formula  symmetry  case  method  remark  classical capture barrier from the configuration-coordinate curves (hole capture at charge +1) [eV]  Marcus capture barrier (hole capture at charge +1) [eV]
monoclinic HfO2  P21/c  Sr–vacancy defect pair (Sr_Hf–V_O), O sublattice position coordinated by 3 Hf atoms, mean separation 2.08 Å, total spin magnetization 0 μB (charge state +2), 1 μB (charge state +1), metastable state of the +1 defect  HISS  one charge is never the lowest (negative U); the host also self-traps holes; such barriers missed their lab check, and real ones can be far lower  2.25  1.66